## ordered Si<sub>0.25</sub>Ge<sub>0.75</sub> (space group P-6m2), +1% [1-100] uniaxial strain
MACE-MPA-0 (machine-learned potential) results
strain-induced change in total energy: 0.823 meV/atom
uniaxial tensile stress (negative in compression): 1.161 GPa

## tetragonal barium titanate (space group P4mm), biaxial ε<sub>∥</sub> = -2%, (001) plane
rigid-ion Morse (force field) results
remark: doubtful
strain-induced change in total energy: 7.089 meV/atom
average in-plane stress (tensile positive): -4.589 GPa

## PdPt<sub>3</sub>Sn<sub>4</sub>Ti<sub>4</sub> (space group P-43m), [110]–[001] shear strain: +6.75%
PET-MAD-S 1.6 (machine-learned potential) results
strain-induced change in total energy: 17.56 meV/atom
τ<sub>shear</sub>: 4.206 GPa

## h-boron nitride, +1.5% strain along the [0001] axis, no transverse cell relaxation
rev-vdW-DF2 results
strain-induced change in total energy: 0.090 meV/atom
uniaxial tensile stress (negative in compression): 0.493 GPa

## Si<sub>4</sub>TaTi<sub>3</sub> (space group Pmmm), +3% [100] uniaxial strain
PET-OMat-S (machine-learned potential) results
strain-induced change in total energy: 5.541 meV/atom
uniaxial tensile stress (negative in compression): 3.794 GPa

## Ge<sub>6</sub>SiSn<sub>5</sub> (space group P31m), biaxial ε<sub>∥</sub> = -1%, (0001) plane
GFN1-xTB (tight binding) results
strain-induced change in total energy: 1.874 meV/atom
average in-plane stress (tensile positive): -1.089 GPa

## rutile SnO2 (space group P42/mnm), +2% biaxial strain in the (110) plane
r²SCAN results
strain-induced change in total energy: 15.59 meV/atom
average in-plane stress (tensile positive): 9.893 GPa

## Pb<sub>3</sub>S<sub>4</sub>Sn (space group P4/mmm), +2.4% biaxial strain parallel to (110), zero out-of-plane strain
PET-OMat-S (machine-learned potential) results
strain-induced change in total energy: 11.83 meV/atom
average in-plane stress (tensile positive): 2.785 GPa

## NbMoN2 (space group P-3m1), -4.5% uniaxial strain along [0001]
PET-OMAD-S (machine-learned potential) results
strain-induced change in total energy: 40.57 meV/atom
uniaxial tensile stress (negative in compression): -27.86 GPa

## Li<sub>2</sub>NbO<sub>6</sub>Ta (space group R-3), biaxial ε<sub>∥</sub> = -2%, (0001) plane
PET-OMat-S (machine-learned potential) results
strain-induced change in total energy: 6.630 meV/atom
average in-plane stress (tensile positive): -4.931 GPa

## Si (space group C2/m), +0.8% biaxial strain in the (001) plane
GGA-PBE results
strain-induced change in total energy: 1.309 meV/atom
average in-plane stress (tensile positive): 1.222 GPa

## MgS<sub>4</sub>SeZn<sub>4</sub> (space group R3m), biaxial ε<sub>∥</sub> = -0.75%, (10-10) plane
MACE-MPA-0 (machine-learned potential) results
strain-induced change in total energy: 0.842 meV/atom
average in-plane stress (tensile positive): -0.841 GPa